Calculated properties

a-SiYON (29.7 at.% Si, 8.9 at.% Y, 38.7 at.% O and 22.7 at.% N) was studied in a learned potential, where its volumetric mass density equals 3.283 g/cc, its number of atoms per unit volume equals 77.202 atoms/nm³ and its average cation CN equals 4.551.